Calculated properties

- monoclinic ZrO2 [P21/c], F on O's site next to interstitial F, charge 0, on the O site with 3 Zr at 2.05 to 2.16 Å, atom: Zr with 6 O at 2.05 to 2.33 Å and 2 F at 2.31 to 2.44 Å, 2.3 Å from the defect: PBEsol ΔSCF on r²SCAN geometries (remark: such values missed their lab check, which had only other elements) Zr 3d core-level shift relative to the perfect crystal 0.49 eV
- the reaction CHNH2* → NH2* + CH* on Si-terminated tetragonal WSi2(112): r²SCAN+rVV10//rev-vdW-DF2 (remark: the same calculation in rev-vdW-DF2 missed its lab check; the surface itself rearranges) activation barrier relative to the adsorbed reactant 0.61 eV
- the reaction CFO* → CO* + F* on Ir(111): RPBE//rev-vdW-DF2 (remark: not checked against measurements) ΔE_rxn (species adsorbed separately) -0.81 eV
- monoclinic hafnium dioxide, vacancy-hydrogen pair (Vac(O)–H(i)), charge -2, spin 1/2, on the O site with 4 Hf at a mean 2.20 Å, about C1 symmetry, nucleus: O with 4 Hf at 2.06 to 2.31 Å and 1 H at 2.21 Å, 4.02 Å from the atom with the most spin: r²SCAN on HSE06 geometries (remark: in a test radical the isotropic part was over 25% off the all-electron value) isotropic ¹⁷O hyperfine constant A_iso -9.71 MHz, b(¹⁷O) in A∥ = a + 2b -2.94 MHz
- AlN(0001) fully covered by NH2 and NH3 in a 3:1 ratio, one per top Al site, reaction NH2* + EtOH → OEt* + NH3 (EtOH = ethanol), 1.00 nm² cell: rev-vdW-DF2//r²SCAN+rVV10 (remark: not checked against measurements; the gaseous product is hardly bound there; the polar slab has an unscreened field) reaction energy with the products still adsorbed, referenced to the separated reactants 2.42 eV
- Sb substituting for Si at the (131) twin boundary in C54 TiSi2, substituting for Si 1.4 Å from the boundary plane, one solute atom per 0.73 nm², with a the shortest axis and c the longest: DFT-r2SCAN (remark: not checked against measurements) solute binding energy relative to a substitutional site in bulk TiSi2, negative if bound 0.26 eV
- amorphous Al2O3 surface bearing 7.2 OH groups per nm², bis(ethylcyclopentadienyl)ruthenium adsorbed on a full inhibitor layer of acetylacetone (enol) (bound by Hacac + OH* → C5H7O2* + H2O; 3.6 per nm²), less one molecule per cell,, 1.11 nm² cell: r²SCAN+rVV10 (remark: one patch of a glass that a learned potential made; the slab has a lower form) minimum distance between hydrogen atoms of the molecule and hydrogen atoms of the inhibitors 2.06 Å, z-position of the precursor Ru relative to the top heavy atom of the undisturbed layer 1.4 Å, net Bader charge on the adsorbed molecule 0.00 e
- TlCu2S2 [I4/mmm], r2SCAN structure: DFT-HSE06 Fermi velocity averaged over the Fermi surface 4.85 ×10⁵ m/s
- gas-phase ion-pair formation e⁻ + MoEtCl → MoCl⁻ + C2H5⁺ + e⁻: B2GP-PLYP-D3(BJ)//ωB97X-D3(BJ) (remark: not checked against measurements; a ground state's spin is unsure) 0 K thermochemical threshold energy 9.54 eV
- zinc-blende Ge0.5Si0.5, tin-for-germanium substitution (SnGe), ordered model, neutral, 1e20 defects/cm³: HSE06 (partly with r²SCAN force constants) + T-matrix and Boltzmann transport (remark: the same calculation in r2SCAN missed its lab check; the real, disordered material conducts heat much less well) κ_lat at 300 K with boundary scattering (L = 20 nm) 8.99 W/mK, κ_lat at 300 K with boundary scattering (L = 100 nm) 20.3 W/mK, κ_lat at 300 K with boundary scattering (L = 1000 nm) 40.8 W/mK
- first transition state in the aqueous cleavage of the Ga-N bond of [Ga(OH)3-NH2]⁻ (a cluster model of GaN in an alkali) by HCl, 3 further explicit waters, etchant at 1 mol/L, its parts already together, a path on which the metal first binds the new group; at this point: Ga-Cl forms: ωB97M-V/SMD//B3LYP-D4 Wiberg bond order (WBO) of the gallium–nitrogen bond to the leaving group 0.47, net atomic charge of the gallium centre from intrinsic atomic orbitals 1.30 e, leaving-nitrogen IAO charge -0.77 e, Wiberg bond order (WBO) of the forming gallium–chlorine bond 0.13
- wurtzite AlN with B on 16.7% of the cation sites, (0001) film at +1% biaxial strain, one quasi-random Al40B8N48 cell: DFT (LDA) (remark: the same calculation in r2SCAN+rVV10 missed its lab check) high-frequency dielectric constant perpendicular to the c axis 4.63, optical dielectric constant along the c-axis 4.80
- dissociative ionization of gaseous IrCl by electron impact to give Ir + Cl⁺ + 2 e⁻: B2GP-PLYP-D3(BJ)//ωB97X-D3(BJ) (remark: not checked against measurements) 0 K thermochemical threshold energy 16.35 eV
- amorphous In-Ga-Zn-O (In:Ga:Zn = 1:1:2), O atom (neighbours Ga at 1.89 Å (which has 4 O), Zn at 1.99 Å (4 O), In at 2.07 Å (5 O), Zn at 2.29 Å (5 O)), defect-free, quenched sample 1, 1 eV broadening, energy scale calibrated to ZnO's measured peak: r²SCAN with half a core hole (remark: such values missed their lab check; a learned potential made the glass) O K-edge absorption onset at a cross section of 0.25 Mb 531.68 eV, intensity-weighted mean energy of the O K-edge absorption (528–548 eV) 538.88 eV, O K-edge XANES peak energy (peak 1 of 4) 533.4 eV, energy of the 2nd of 4 peaks in the O K-edge XANES 537.2 eV, E_peak (O K-edge absorption, peak 3 of 4) 538.6 eV, energy of the 4th of 4 peaks in the oxygen K-edge X-ray absorption spectrum 541.4 eV
- native cobalt oxide, modelled as wurtzite CoO(0001) with 5.7 bridging OH/nm², bis(ethylcyclopentadienyl)ruthenium adsorbed, 1.40 nm² cell: r²SCAN+rVV10 shortest ruthenium–hydrogen distance, from the molecule to the surface 2.66 Å, net Bader charge on the adsorbed molecule 0.00 e
- vacancy-compensated Ba-doped Pca2₁ Hf0.5Zr0.5O2, Ba on 3.12% of cation sites and vacancies on 1.56% of O sites, (001) film at -2% biaxial strain, one quasi-random Zr16Hf15BaO63 cell, single domain, axis 1 the long one and 3 along the polarization as counted from fluorite: r²SCAN+rVV10 (remark: functionals disagree widely) electronic (clamped-ion) part of the piezoelectric coefficient e33 0.63 C m⁻², internal-strain contribution to the piezoelectric constant e33 -1.61 C m⁻²
- pair of identically oriented GaS monolayers stacked as AbbA BccB, sites lettered from the bottom, anions in capitals: optB86b-vdW (remark: not checked against measurements) valence-band maximum (VBM) vs. vacuum above the slab -6.120 eV, conduction band minimum relative to the top vacuum level -4.021 eV
- amorphous In-Ga-Zn-O (In:Ga:Zn = 3:2:1), O atom (neighbours Ga at 1.82 Å (which has 3 O), In at 2.12 Å (5 O), In at 2.24 Å (6 O); 2.9 Å from the defect) at an O vacancy (charge +1; the missing O was bonded to 1 In and 2 Ga; nearest metals Ga at 1.8 Å, Ga at 2.1 Å, In at 2.6 Å, Ga at 3.3 Å and Zn at 3.6 Å): DFT-r2SCAN (remark: a learned potential made the glass; it may ionize in a larger cell; this form is never the stable one in HSE06) s contribution to the local spin moment in the PAW sphere 0.006 electrons, atomic p spin population (PAW sphere) 0.056 electrons
- Al3Lu [Pm-3m], aluminum self-interstitial (Al(i)): DFT-PBEsol (remark: not checked against measurements) defect formation energy (effective), E_f^eff, for the on-stoichiometry crystal at 300 °C 2.12 eV
- Cl_O defect in melt-quenched amorphous InGaZnO4 (quench rate: 270 K/ps), Fermi level at the conduction band minimum, against ½Cl2 and ½O2: DD-PBE0 (remark: a learned potential made the glass; not checked against measurements; some of its traps are shallow in r2SCAN, and may ionise in a larger cell) formation energy standard deviation among defect sites, charge -1 0.89 eV
- the gas-phase protolysis SiH2Cl2 + HCl → SiHCl3 + H2: r²SCAN-D4//ωB97X-D3(BJ) 298 K reaction enthalpy -88.2 kJ mol⁻¹
- (101)-oriented α-cristobalite SiO2 with a single-silanol surface concentration of 4.9 × 10¹⁴ cm⁻², Ta atom (in C6H19N3OTa; bonded to 3 N and O, and to O of the surface) of the adsorbed product of the step O-Ta(NMe2)4* + H2O → O-Ta(NMe2)3(OH)* + HNMe2 (earlier: Ta(NMe2)5 binds at O-H and loses NMe2 as HNMe2), coverage 0.61 per nm²: r²SCAN ΔSCF on r²SCAN+rVV10 geometries (remark: its lab check passed, but had no case like this; its calibration, in a metal, may not carry over; the product may have lower forms; less sure for a transition metal in a compound) Ta 4f7/2 core ionization energy (relative to the vacuum level of the surface with no adsorbate, calibrated using one experimental peak) 30.75 eV
- gaseous MoCp(OMe)2, name: (cyclopentadienyl)dimethoxomolybdenum: ωB97M-V//ωB97X-D3(BJ) molybdenum 4d content of the orbital containing the added electron in the relaxed negative ion 70 %, carbon 2p content of the orbital containing the added electron in the relaxed negative ion 14 %, molybdenum 5s content of the orbital containing the added electron in the relaxed negative ion 11 %, rms radius of the added electron's orbital at the anion equilibrium geometry 1.7 Å
- wurtzite AlN with Mg on 25% of the cation sites and Ta on 12.5% of the cation sites, (0001) film at +3% biaxial strain, one quasi-random Al30Mg12Ta6N48 cell, single domain: r²SCAN+rVV10 frozen-ion elastic constant C33 354 GPa
- hexafluorobutadiene adsorbed on bare NiAl(110), coverage 1.08 per nm², reacted: split into 2 × F (on Al) and C4F4 (on Al and Ni), 2 C-F bonds opened: r²SCAN+rVV10 (remark: this method missed its lab check; other products may be lower) reactive adsorption energy from the gas (negative if exothermic) -4.15 eV
- elemental sodium (Na) [P63/mmc], r2SCAN structure: PBEsol + Boltzmann transport with a constant mean free path (remark: the same calculation in r2SCAN missed its lab check) normal Hall coefficient at 295 K (low field along a, negative for n-type conduction) -2.35 ×10⁻¹⁰ m³/C, 295 K low-field ordinary Hall coefficient (B along c, electrons negative, holes positive) -2.35 ×10⁻¹⁰ m³/C, low-field ordinary Hall constant at 295 K, averaged over field directions (positive if hole-like) -2.35 ×10⁻¹⁰ m³/C
- W (110), bare, reaction C4H12NSi* + H2 → C4H13NSi + H* at a full inhibitor layer of bis(dimethylamino)dimethylsilane (bound by SiMe2(NMe2)2 → SiC4H12N* + C2H6N*; 1.3 per nm²), 1.48 nm² cell, gas at 10 Pa: transition-state theory on optB88-vdW//r²SCAN+rVV10 (remark: r2SCAN+rVV10 missed its lab check on layers' densities and losses; the products lie above the transition state; the saddle covers only an earlier part of the step; the saddle may be that of another motion) Arrhenius activation energy of the reaction from the adsorbed state at 250 °C 0.26 eV, log10 k_fwd (k_fwd in s⁻¹, adsorbed reactant) at 250 °C 7.5, decadic logarithm of the reaction probability per incident molecule at 250 °C -9.6
- Cr–H bond in gas-phase CrH: PBE0-D3(BJ)//ωB97X-D3(BJ) (remark: not checked against measurements) dissociation energy at 0 K 2.07 eV
- polar orthorhombic (Pca21) ZrO2 with Pb on 3.12% of the cation sites and compensating vacancies on 1.56% of the O sites, stress-free, one quasi-random Zr31PbO63 cell, lowest unconstrained path found for polarization reversal in 32 formula units: r²SCAN+rVV10 VTS per cation 34.16 Å3, calculated electronic band gap (at the transition state) 3.44 eV
- HfSiO4 (amorphous), reaction Hf-O + NH3 → Hf-NH2 + H-O of one molecule with one Hf-O bond, at one 2.11 Å bond picked as typical, with the attacked Hf bonded to 6 O, and the leaving O to 1 Si and 2 Hf at angles of 92° and 135° to the bond: PBE0-D3(BJ) on r²SCAN+rVV10 geometries (remark: a learned potential made the glass; the attacked bond doesn't fully break) calculated Eg (Γ point, TS) 6.17 eV, calculated supercell band gap at Γ in the product state 6.33 eV
- Rh^h-stacked bilayer WSe2 (AbA AbA), under a vertical pressure of 0.5 GPa, sites lettered from the bottom, anions in capitals: HSE06-D3(BJ) on r²SCAN+rVV10 geometries (remark: not checked against measurements; sensitive to the layer spacing, which this method didn't relax) relative stacking enthalpy (AbA BcB set to zero) 156.30 meV per unit cell
- transition state in the aqueous cleavage of the Ge-H bond of GeH(GeH3)2-H (a cluster model of germanium) by water (helped by HF), 3 further explicit waters, etchant at 1 mol/L, direct path with no adduct; at this point: Ge-O forms, Ge-H breaks and H transfer: B3LYP-D4/C-PCM Ge–H(leaving group) distance 1.995 Å, abs(ν_imag) 392 cm^-1, forming Ge–O bond distance 2.179 Å, angle between the incoming and leaving groups at the reaction center 171 degrees